r2SCAN run on TaRhPt2 in I4/mmm finished: resistivity times mean free path along worst axis = 18.3 ×10⁻¹⁶ Ω m²
r²SCAN+rVV10 run on tetragonal Rb4CrS4 in P4_2/nmc finished: nearest neighbours (Cr–S) = 2.20 Å, nearest neighbours (Rb–S) = 3.35 Å
r2SCAN run on cubic Fr2KEuF6 in Fm-3m finished: net moment = 0.6 μB per atom
r²SCAN + SOC run on cubic Ba3BiI3 in Pm-3m finished: r2SCAN gap with the coupling = 0.57 eV
r2SCAN run on LaNiIrGa2 in I-4m2 finished: states at Fermi level with spin-orbit coupling = 0.64 per eV per atom
r2SCAN run on cubic CsNa2Si17 in Fd-3m finished: colour CIELAB (L*) = 61, colour CIELAB (a*) = -3, colour CIELAB (b*) = -11, colour CIELAB (C*) = 11
r2SCAN run on TaIr in P21/m finished: electrons per atom (filled shells, Ta 5d) = 3.9, band centre from the Fermi level (filled shells, Ta 5d) = -3.09 eV, electrons per atom (filled shells, Ir 5d) = 7.9, band centre from the Fermi level (filled shells, Ir 5d) = -3.54 eV
r²SCAN+rVV10 run on triclinic C13H23N3O3 in P1 finished: electron density of states mass = 8.3 m_e, effective density of conduction states at 300 K = 6e+20 per cm³, distance to the next conduction band = 0.19 eV, hole mass = 8.2 m_e, hole density of states mass = 8.5 m_e, effective density of valence states at 300 K = 6.2e+20 per cm³
r²SCAN+rVV10 run on Cs3Pm2DySe6 in C2/m finished: nearest neighbours (Dy–Se) = 2.89 Å, nearest neighbours (Pm–Se) = 2.95 Å, nearest neighbours (Cs–Se) = 3.56 Å
r2SCAN run on Y2Au3Al4Sn in P-4m2 finished: nearest neighbours (Au–Al) = 2.41 Å, nearest neighbours (Al–Sn) = 2.70 Å, nearest neighbours (Y–Al) = 3.25 Å
r2SCAN run on tetragonal Sr5B4TeO14 in P4/mnc finished: bulk over shear modulus = 2.03, longitudinal sound speed = 5.57 km/s, transverse sound speed = 3.04 km/s, mean sound speed = 3.39 km/s, Debye temperature = 433 K, minimum lattice thermal conductivity = 1.2 W/(m K)
r2SCAN run on monoclinic PtAg2Au in C2/m finished: nearest neighbours (Ag–Ag) = 2.82 Å, nearest neighbours (Pt–Au) = 2.84 Å
r2SCAN run on tetragonal SrPdIn3 in I4mm finished: quadrupole coupling size (Pd) = 27.5 MHz, highest NQR line (Pd) = 8.26 MHz
HSE06 run on Rb2SrPaSe4 in P2/m finished: theoretical least direct gap = 2.30 eV
r²SCAN+U run on RbCrPuO6 in P21 finished: mean Bader basin volume (Rb) = 27.4 Å³, mean Bader basin volume (Cr) = 7.1 Å³, mean Bader basin volume (Pu) = 16.3 Å³, mean Bader basin volume (O) = 17.2 Å³
r²SCAN+rVV10 run on Sr6IrPd in C2/m finished: resistivity times mean free path along worst axis = 59.3 ×10⁻¹⁶ Ω m²